| compound | space group | system | functional | remark | result |
|---|---|---|---|---|---|
| MoCl4 adsorbed on Si-terminated tetragonal MoSi2(112) precovered with 4.0 N(CH3)2 per nm² | - | 1.24 nm² cell | RPBE//rev-vdW-DF2 | a rough estimate, and no saddle; the path's top lies elsewhere | energy barrier for the molecule to penetrate the adlayer, relative to the gas phase 2.31 eV |
| amorphous SiO2 surface with 4.1 OH groups per nm² | - | band of the O-H stretch of hydrogen-bonded OH bonded to Si (one mode per cell) at the reacting site before the step O-H* + O-Ru(EtCp)* → (O)2Ru* + EtCpH (earlier: Ru(EtCp)(dmpd) binds at O-H and loses dmpd as Hdmpd; dmpd = 2,4-dimethylpentadienyl), 1.5 nm² cell | r2SCAN+rVV10 | not checked against measurements; one small patch, and a learned potential made the glass | IIR per cell (E ⊥ surface) 16 km/mol |
| shorted capacitor of polar (Pca21) Hf0.5Zr0.5O2 (001) on Ti-ended TiN(111) and under Pd(111) | - | 8 cation planes thick, ordered alloy, rock-salt TiN and fcc Pd strained to fit the film, abrupt single-domain model, polarization counted from cubic fluorite, polarized away from the top interface | LDA on r2SCAN+rVV10 geometries | the same calculation in HSE06 missed its lab check; the top electrode is strained by up to 5.4%; the film became distorted at an interface | n-type SBH (polarization away from the interface) 1.82 eV; electron barrier height for polarization directed toward the interface 0.30 eV; hole SBH at the interface on the tail side of the polarization vector 2.11 eV; p-type Schottky barrier with polarisation pointing towards the interface 3.62 eV |
| Si-I | - | Bi-C pair (Bi_Si–C_i), in its lowest form at each charge | DD-r2SCAN | - | V_rel (q = +1, EF = VBM) 24.5 Å3; charge-state +1 relaxation volume, Fermi level pinned to the conduction band edge 21.8 Å3; minimum dE_f/dε over defect orientations for biaxial tensile strain in the (001) plane, q = +1, EF at the VBM -277 meV/%; maximum dE_f/dε over defect orientations for biaxial tensile strain in the (001) plane, q = +1, EF at the VBM -20 meV/%; lowest slope of formation energy vs. tensile strain among defect orientations, uniaxial stress along [110], charge +1, Fermi level at the valence band maximum -151 meV/%; max. dE_f/dε over orientations (uniaxial stress ∥ [110], tensile ε > 0, q = +1, EF = E_VBM) 30 meV/% |
| rutile TiO2 with 1 Ga for Ti and 1 Sb for Ti in 16 formula units | - | lowest arrangement found, stress-free, space group Fmm2, the ideal rutile cell's axes a ≤ b | PBEsol | not checked against measurements; its symmetry isn't settled; undoped rutile TiO2 comes out much too soft; includes local shifts around the defects | mean polar off-centring of titanium along the a axis 0.000 Å; average polar displacement of Ti along b 0.000 Å; mean polar off-centring of titanium along the c axis 0.014 Å |
| *HCO → *CO + *H on the Si/Ti-terminated Ti5Si3(0001) facet | - | - | RPBE//rev-vdW-DF2 | the program warned about an electronic state | ETS − EIS, with the adsorbed reactant as initial state 0.88 eV |
| bixbyite In2O3 | Ia-3 | Si-Zn pair (Si_In–Zn_In), charge +1, spin 1/2, on the In site with 6 O at a mean 2.19 Å and the In site with 6 O at a mean 2.19 Å, about C1 symmetry, nucleus: In with 6 O at 2.10 to 2.29 Å, 2.2 Å from the atom with the most spin | DD-PBE0 on HSE06 geometries | a lower, rearranged state exists | ¹¹⁵In nuclear quadrupole coupling constant 136 MHz; spin density integrated over the atom's Voronoi cell -0.003 electrons |
| first intermediate in the aqueous cleavage of the Ga-As bond of Ga(OH)2(H2O)-AsH2 (a cluster model of GaAs) by acetic acid | - | 3 further explicit waters, etchant at 1 mol/L, a path on which the metal first binds the new group; at this point: with the bond whole and a new group other than water on the metal | B3LYP-D4/C-PCM | - | distance between the central Ga and the leaving As 2.418 Å |
| amorphous In-Ga oxide (In:Ga = 2:1) | - | O atom (bonded to 3 In and 1 Ga; 3.46 Å from the defect) at interstitial H (charge +1; as a hydroxyl; nearest metals Ga at 2.4 Å, Ga at 2.4 Å, Ga at 2.4 Å, In at 2.8 Å and In at 2.9 Å) | r²SCAN | not checked against measurements; a learned potential made the glass; without the cell's charged background, about 0.2 eV higher per unit of positive charge; with the core hole its sign may differ | initial-state ΔBE(O 1s) vs. the O mean in the defect-free film 0.09 eV; initial-state chemical shift of the O 1s XPS binding energy from the same atom's defect-free value 0.40 eV |
| 4H-SiC | P6_3mc | F-vacancy pair (F_C–V_C), on the quasi-cubic site of C and the quasi-cubic site of C, net spin 0 μB at charge +3 and 1 μB at charge +2, in a metastable form at charge +3 | HISS | such values missed their lab check | Eem^vert (e⁻ capture, initial q = +3) 1.80 eV; vertical excitation energy from the defect level to the CBM, initial charge state +2 3.05 eV; vertical PL energy, valence band hole captured by the defect at q = +2 0.63 eV; vertical optical transition energy for hole ionization at q = +3 1.88 eV |
| amorphous In-Ga oxide (In:Ga = 1:2) | - | Ga atom (bonded to 4 O; 2.50 Å from the defect) at interstitial H (charge -1; as a hydroxyl; nearest metals Ga at 2.5 Å, Ga at 2.6 Å, In at 2.9 Å, In at 3.1 Å and Ga at 3.3 Å) | r²SCAN | such values missed their lab check; a learned potential made the glass; it may ionize in a larger cell; metals trap two of the electrons, and in HSE06 such forms are almost never as stable as charge +1 | ⁷¹Ga quadrupole coupling constant (C_Q) 19.6 MHz; asymmetry parameter of the nuclear quadrupole interaction 0.45 |
| diamond(111) with one H on each top C atom | - | etch step (*C)3CH + CF3(g) → (*C)3C• + CHF3(g) (CF3• taking H), 0.88 nm² cell | transition-state theory on RPBE//r2SCAN+rVV10 | r2SCAN+rVV10 missed its lab check on barriers; semilocal DFT tends to lower or remove radicals' barriers | log10 of the elementary-step rate per free surface site in s⁻¹ from the gas at p = 1 Torr and T = 25 °C -3.2; log10 of the elementary-step rate per free surface site in s⁻¹ from the gas at p = 1 Torr and T = 250 °C -0.9; log10 of the elementary-step rate per free surface site in s⁻¹ from the gas at p = 1 Torr and T = 600 °C 0.7 |
| the aqueous conversion of [Ce(C4H5NO4)(H2O)6]⁺ (tricapped trigonal prismatic, doublet, ligand bound by 1 amine N and 2 carboxyl O) to [Ce(C4H5NO4)(H2O)5]⁺ (dodecahedral, doublet, ligand bound by 1 amine N and 2 carboxyl O) | - | balanced by liquid water; ligand, in any protonation state: L-aspartate | LC-ωPBE-D3(BJ)/SMD//B3LYP-D4 with no outer waters | not checked against measurements | standard-state Gibbs free energy change (25 °C) -7.0 kJ mol⁻¹ |
| Si DB with N_2O backbonding near the Si2N2O/Si(001) interface | - | 3.4 Å into the amorphous Si2N2O from interface 2, total charge 0, reaction: Si• + H2 → Si-H + H | LC-ωPBE | one path at one site in one model; an end point may not be fully relaxed; not checked against measurements | reaction energy from isolated reactants to isolated products 0.77 eV |
| O2* → 2O* step on Ru(10-15) precovered with N,N'-dimethylacetamidinate (Me-amd) at 2.4 per nm² | - | 1.69 nm² cell, Me-amd: N,N'-dimethylacetamidinate | harmonic transition-state theory on r2SCAN+rVV10//rev-vdW-DF2 | the same calculation in rev-vdW-DF2 missed its lab check on clean surfaces' barriers | lg(k_rev/s⁻¹) at 300 °C, site-normalised, unit coverages -20.0 |
| Cl-terminated Si0.5Ge0.5(100)-(2×1) (one Cl per dimer atom) | - | one impact of a neutral 50 eV Kr atom, incident along the normal, on a line that passes 0.53 Å from Cl 2.0 Å above the top and 1.22 Å from Ge at the top, slab at 0 K, depths below the host's highest atom, negative above it | r2SCAN molecular dynamics | one trajectory, not a mean | projectile nearest-neighbour distance after 35.6 fs 1.95 Å; projectile nearest-neighbour distance after 48.1 fs 2.35 Å; projectile nearest-neighbour distance after 110 fs 2.39 Å; projectile nearest-neighbour distance after 201.1 fs 2.95 Å; projectile nearest-neighbour distance after 297.1 fs 3.22 Å; projectile nearest-neighbour distance after 417.1 fs 4.11 Å |
| In-Ga-Zn oxide (amorphous, 2:3:1 metal atomic ratio) | - | Ga atom (neighbours O at 1.84, 1.90 and 1.91 Å; H at 1.53 Å; nearest metal Ga at 2.87 Å; 1.53 Å from the defect) at an O vacancy with one H 3.9 Å away (charge -1; as H on metal; the missing O was bonded to 1 In, 2 Ga and 1 Zn; the metals nearest to the vacant site are Zn at 1.5 Å, Ga at 1.8 Å, Ga at 2.1 Å, Zn at 2.6 Å and In at 3.6 Å) | LAK ΔSCF on r2SCAN geometries | not checked against measurements; a learned potential made the glass; metals trap two of the electrons, and in HSE06 such forms are almost never as stable as charge +1; without the cell's charged background, about 0.2 eV higher per unit of positive charge | Ga 2p binding energy relative to the average for gallium in the defect-free film -0.01 eV |
| In-Ga-Zn oxide (amorphous, 3:2:1 metal atomic ratio) | - | 12 O atoms (those within 4 Å of the defect) at interstitial H (charge -1; as H on metal; nearest metals Zn at 1.7 Å, In at 2.0 Å, Ga at 3.0 Å, In at 3.3 Å and Zn at 3.4 Å) | r²SCAN | not checked against measurements; a learned potential made the glass; usually not the lowest form at this charge; includes a lasting rearrangement of the glass; without the cell's charged background, about 0.2 eV higher per unit of positive charge | mean initial-state ΔEB(O 1s) relative to the same atoms with no defect -0.05 eV |
| ZB GaAs | - | interstitial Ru atom (Ru_i), net spin 1 μB at charge +1 and 2 μB at charge 0 | DD-r2SCAN | - | trap level Et − Ev (+1/0) 0.51 eV; trap depth Ec − Et (+1/0) 0.84 eV |
| reaction RuH2(PF3)4(g) + AlH3(N(CH3)3)(g) → RuAl(s) + N(CH3)3(g) + 4 PF3(g) + 5/2 H2(g) | - | - | CCSD(T) with measured sublimation enthalpies and rev-vdW-DF2's formation energy of the solid | - | ΔH(298 K) of reaction 1.17 eV |
| clean TiO2 anatase (101) | - | ordered monolayer of the phosphonic acid C12H24F3O3P (R-PO(OH)2 → RPO3H* + H*, R = 12,12,12-trifluorododecyl, H* on a surface anion), 3.88 molecules per nm², 3 per cell | r2SCAN+rVV10 on rev-vdW-DF2 geometries | not checked against measurements; protons moved, so the layer isn't quite the equation's product | grafting energy per molecule from the vapour onto the ungrafted surface (favourable when negative) -3.23 eV |
| the reaction Al(iPr-amd)(CH3)2* → Al(CH3)2* + iPr-amd* on Al/Cu-terminated θ-CuAl2(101) | - | iPr-amd: N,N'-diisopropylacetamidinate | optB88-vdW//rev-vdW-DF2 | the same calculation in rev-vdW-DF2 missed its lab check | ETS − EIS, with the adsorbed reactant as initial state 0.19 eV; ETS relative to the gas-phase reactant -0.95 eV |
| Os | P6_3/mmc | interstitial N atom (N_i), under 1 bar each of NH3 and H2, if no compound forms | RPBE on rescaled r2SCAN geometries | the same calculation in r2SCAN missed its lab check on heats of solution | log10 of the nitrogen solubility (atoms per host atom) at 100 °C -53.1; log10 of the nitrogen solubility (atoms per host atom) at 400 °C -28.9; log10 of the nitrogen solubility (atoms per host atom) at 800 °C -17.6 |
| thermal ALD of TiSi2 on Si/Ti-terminated C54-TiSi2(131) (axes a < b < c) from TiBr4, then SiH4, then H2 | - | doses: 10 Pa for 2 s then 100 Pa for 10 s then 100 Pa for 10 s, with 5 s purges | a mean-field microkinetic model on r2SCAN+rVV10//rev-vdW-DF2 (worse than guessing on published processes) | this model missed its lab check; some by-products' volatility is assumed; saturation is unsure, as dense layers rebuild the surface | ALD window start temperature (temperature scan 50 to 400 °C) 400 °C; atomic layer deposition window, upper temperature (scanned 50–400 °C) 400 °C |